formula  case  functional  remark  relative energy of the dopant on a bulk-like Si site in 4H-SiC, referenced to the main interface site [eV]  relative energy of the substitutional impurity on the Si site in the 5th atomic layer of 4H-SiC (main interface site = 0) [eV]  energy relative to the main interface site for a dopant substituting for Si in the 3rd atomic layer of 4H-SiC [eV]  E(Si site, 1st atomic layer of 4H-SiC) − E(main interface site) [eV]  ΔE_site (Si-substitutional, at interface, main interface site = 0) [eV]  relative energy (Si site in bulk-like SiO₂ vs. main interface site) [eV]
SiO₂/4H-SiC(0001) interface with Hf on the Si site  1.74×10¹⁴ cm⁻²  r2SCAN  a nearly equal site gives another shift; energies inside the oxide are probably several eV too high; an idealized interface; this method failed its lab check  3.20  3.16  2.93  1.24  0.00  0.89